First-principles data

Crystal; Symmetry; Method; Formation energy from the elements [eV atom⁻¹]
orthorhombic CoFe₃B₂; Cmmm, no. 65; r²SCAN; -0.2
La2MgPtGe2; P3m1; GGA-PBE; -0.9